formula; space group; case; theory; computed smallest direct gap [eV]
Rb4GaI5; I4; (100) surface, 11.2 Å film; SG4; 3.352
trigonal caesium hexafluoroplatinate(IV); P3̄m1, No. 164; (112̄0) facet, 6.2 Å thick film; DFT (LDA); 2.497